Simulation summary

According to RPBE//rev-vdW-DF2, Al(C2H5)2(EtCp) adsorbed on Al/Ru-terminated RuAl(110) (remark: the same calculation in rev-vdW-DF2 missed its lab check; an adsorbate's ring lies on the surface, and has nearly left its metal) has an adsorption energy ΔE_ads (exothermic negative) of -0.58 eV and a formation energy E_f with respect to solid aluminum and gaseous CH₄ and H₂ of 10.67 eV.
At the r²SCAN+rVV10//rev-vdW-DF2 level, NH₃* on Ru(10-15) bearing 1.2 pre-adsorbed 1,3-cyclohexadiene (chd) molecules per nm² (1.69 nm² cell, chd: 1,3-cyclohexadiene) (remark: the same calculation in rev-vdW-DF2 missed its lab check on clean surfaces) shows an adsorption energy ΔE_ads (exothermic negative) of -1.18 eV.
According to r²SCAN+rVV10//rev-vdW-DF2, AlH₃(N(CH₃)₃) adsorbed on Ir(111) precovered with 6.8 Cl per nm² (periodic surface cell of 1.03 square nanometres) (remark: the same calculation in rev-vdW-DF2 missed its lab check on clean surfaces; an adsorbed state may be short-lived; it may split as it lands) has an adsorption energy ΔE_ads (exothermic negative) of -5.48 eV.
At the optB88-vdW//rev-vdW-DF2 level, the Rh(C₂H₄)₂(acetylacetonato) complex on Rh(211) pre-dosed with 11.2 H per nm² (1.78 nm² cell, acac: acetylacetonate) (remark: the same calculation in rev-vdW-DF2 missed its lab check on clean surfaces) shows an adsorption energy ΔE_ads (exothermic negative) of -1.97 eV and a ΔE_ads relative to the clean surface (positive = weaker adsorption) of 0.79 eV.
At the HSE06-D3//r²SCAN+rVV10 level, EtSH adsorbed on Si(111), with one F on each top Si atom (adsorbed without dissociation, 0.87/nm²) (remark: not checked against measurements; an idealized termination) shows an adsorbate binding energy E_b (more negative = stronger binding) of -0.31 eV.
At the RPBE//rev-vdW-DF2 level, Ni(CO)₄ adsorbed on the mixed aluminum/nickel-terminated (110) face of NiAl already covered with 4.3 CO species per square nanometer (periodic surface cell of 0.94 square nanometres) (remark: the same calculation in rev-vdW-DF2 missed its lab check on clean surfaces; an adsorbed state may be short-lived; it may split as it lands) shows an adsorption energy ΔE_ads (exothermic negative) of 0.41 eV and a ΔE_ads relative to the clean surface (positive = weaker adsorption) of 0.81 eV.
According to ωB97M-V//r²SCAN+rVV10, TaCl₅ adsorbed on germanium (100)-(2×1) with one OH and one H on every dimer, the OH groups lined up on the same side of the row (adsorbed without dissociation, 0.78/nm²) (remark: not checked against measurements; a bond of the surface opens) has an adsorbate binding energy E_b (more negative = stronger binding) of -2.16 eV.
According to rev-vdW-DF2, F adatom added to Al/Rh-terminated RhAl(110) precovered with F at 9.9 nm⁻² (periodic surface cell of 1.01 square nanometres) (remark: this method missed its lab check on clean surfaces; the surface itself rearranges; the layer rearranges into a lower form than its reference; the layer has a lower arrangement that the search missed; the search may have missed a lower arrangement of the layer; may include a further rebuilding of the surface) has an adsorption energy ΔE_ads (exothermic negative) of -4.96 eV and a ΔE_ads relative to the clean surface (positive = weaker adsorption) of -0.24 eV.